Q: What does RPBE//rev-vdW-DF2 give for dissociation of adsorbed CH into C* and H* on Rh(211)?
A: The activation energy from the adsorbed reactant is 0.77 eV.

Task: estimate the r2SCAN+rVV10//rev-vdW-DF2 result for CHOH* → COH* + H* on the Si-terminated Mo<sub>3</sub>Si(110) surface (remark: the same calculation in rev-vdW-DF2 missed its lab check).
Answer: activation energy from the adsorbed reactant 0.90 eV

Task: estimate the RPBE//rev-vdW-DF2 result for the loss of one H atom from adsorbed SiHCl<sub>2</sub> to the W(110) surface, leaving SiCl<sub>2</sub>* and H* (remark: further bonds break past the saddle).
Answer: activation energy from the adsorbed reactant 0.12 eV

Task: estimate the r2SCAN+rVV10//rev-vdW-DF2 result for the dissociation of adsorbed MoF into adsorbed Mo and F on Si-terminated tetragonal MoSi<sub>2</sub>(112) (remark: the same calculation in rev-vdW-DF2 missed its lab check).
Answer: activation energy from the adsorbed reactant 0.63 eV

Q: What does r2SCAN+rVV10//rev-vdW-DF2 give for the reaction Ru(EtCp)(dmpd)* → Ru(EtCp)* + dmpd* on Ru(0001) precovered with 1.3 (EtCp) per nm² (1.59 nm² cell, dmpd: 2,4-dimethylpentadienyl) (remark: the same calculation in rev-vdW-DF2 missed its lab check on clean surfaces' barriers; only an estimate, as no saddle converged)?
A: The activation energy from the adsorbed reactant is 2.31 eV and the TS energy vs. gas-phase reactant is 0.79 eV.

Q: What does rev-vdW-DF2 give for Rh(PF<sub>3</sub>)<sub>4</sub>(a) → Rh(PF<sub>3</sub>)<sub>3</sub>(a) + PF<sub>3</sub>(a), RhAl(110), Al/Rh termination (remark: this method missed its lab check; the saddle has no imaginary mode on a rigid slab)?
A: The activation energy from the adsorbed reactant is 0.06 eV.

Q: What does optB88-vdW//rev-vdW-DF2 give for the splitting of surface-bound CHCHC into surface-bound CHC and CH on the Si-terminated (210) face of TiSi (b shortest, a longest) (remark: the same calculation in rev-vdW-DF2 missed its lab check)?
A: The activation energy from the adsorbed reactant is 1.38 eV.

Q: What does optB88-vdW//rev-vdW-DF2 give for the reaction Ti(N(CH3)2)2(Cp)* → Ti(N(CH3)2)(Cp)* + N(CH3)2* on N/Ti-terminated TiN(100) (remark: the same calculation in rev-vdW-DF2 missed its lab check)?
A: The activation energy from the adsorbed reactant is 1.28 eV.

Q: What does RPBE//rev-vdW-DF2 give for Al(CH<sub>3</sub>)<sub>2</sub>ClF* → Al(CH<sub>3</sub>)<sub>2</sub>Cl* + F* on the Al-terminated RuAl(100) surface?
A: The activation energy from the adsorbed reactant is 0.76 eV.

Q: What does rev-vdW-DF2 give for the elementary step SiH<sub>2</sub>I* + * → SiHI* + H* on C54-TiSi<sub>2</sub>(111) with Si termination (remark: this method missed its lab check)?
A: The activation energy from the adsorbed reactant is 0.31 eV.

Q: What does r2SCAN+rVV10//rev-vdW-DF2 give for the step c-[C(CH<sub>2</sub>CH<sub>3</sub>)(SiI)CHCHCHCH](ad) → c-[C(CH<sub>2</sub>CH<sub>3</sub>)(Si)CHCHCHCH](ad) + I(ad) on the Si-terminated (011) facet of IrSi (b < a < c) (remark: the same calculation in rev-vdW-DF2 missed its lab check; the saddle has no imaginary mode on a rigid slab)?
A: The activation energy from the adsorbed reactant is 0.20 eV.

Q: What does rev-vdW-DF2 give for the reaction Al(N(CH3)2)3I* → Al(N(CH3)2)2I* + N(CH3)2* on Al-terminated γ-TiAl(110) (remark: this method missed its lab check)?
A: The activation energy from the adsorbed reactant is 0.56 eV.